According to PET-OMat-S (machine-learned potential), V₂W₂C₃ [Imm2, orthorhombic] has a formation energy of -0.24 eV per atom. According to GGA-PBEsol, ZrLiSi [P-6m2, hexagonal] has a lowest optical phonon at the zone centre (negative if imaginary) of 175.5 cm⁻¹. According to PET-OMat-S (machine-learned potential), FeNiPt₈ [P2/m, monoclinic] has a shear modulus (Hill average) of 66.05 GPa, a Young's modulus (Hill average) of 179.3 GPa, a highest zone-centre vibration of the computed cell of 263.7 cm⁻¹, an energy of mixing from FePt4 and NiPt4 in the R-3m structure of -16.16 meV/atom, a Poisson's ratio (Hill average) of 0.358 and a longitudinal speed of sound in a polycrystal of 3.995 km/s. According to PET-MAD-S 1.6 (machine-learned potential), Fr₂SbIBr₄ [I4mm, tetragonal] has a lowest optical phonon at the zone centre (negative if imaginary) of 17.92 cm⁻¹. According to r²SCAN, Ta₃N₅ [Cmcm, orthorhombic] has a lowest optical phonon at the zone centre (negative if imaginary) of 87.30 cm⁻¹, a mean lattice thermal conductivity at 300 K of 13.83 W/(m K) and a mean lattice thermal conductivity at 300 K with a single isotope of each element of 13.83 W/(m K). At the HSE06 level, Zn3V2O8 [P-1] shows a lowest optical phonon at the zone centre (negative if imaginary) of 73.31 cm⁻¹. According to HSE06, BaPdPt2O6 [Cmmm] (remark: doubtful) has a theoretical smallest direct gap of 1.373 eV. At the HSEsol level, Ba₂ScO₄ [I4/mmm, tetragonal] shows a theoretical band gap of 0.00 eV. According to r²SCAN, ZrHfRu2 [P4/mmm] has a resistivity from phonons at 300 K (in the basal plane) of 6.473 μΩ cm, a resistivity from phonons at 300 K (along c) of 6.787 μΩ cm, an electron-phonon coupling constant λ of 0.133 and an electrons' mean free path at 300 K of 39.58 nm. At the HLE17 level, RbSnP [R3m, rhombohedral] shows an electron effective mass of 0.18 electron masses. According to MACE-MPA-0+D3(BJ) (machine-learned potential), YPSe₄ [P-1, triclinic] has a shear modulus (Hill average) of 10.87 GPa, a Young's modulus (Hill average) of 27.98 GPa and a Poisson's ratio (Hill average) of 0.287. At the GGA-PBEsol level, Ca3BeN2O [P4/mmm] shows a static dielectric constant of 16.3. At the r²SCAN level, Si₃Ge₃N₈ [R-3m, rhombohedral] shows a hole mass (harmonic mean over directions) of 0.807 m_e. According to GGA-PBEsol, NbMo₄Si [Amm2, orthorhombic] (under uniaxial strain of -1% in the [001] direction) (remark: without LO-TO splitting) has a highest zone-center phonon of 304 cm⁻¹. According to GGA-PBEsol, cubic antiperovskite Ca₃AuN (under uniaxial strain of +2.4% in the [001] direction) has a lowest optical phonon at the zone centre (negative if imaginary) of 64.29 cm⁻¹. At the LDA level, AgIn₃As₂Se₂ [P-4m2, tetragonal] shows a lowest optical phonon at the zone centre (negative if imaginary) of 29.98 cm⁻¹.